First-principles data

Zr3Ru2Rh [P4/mmm] | r2SCAN | bulk modulus 187 GPa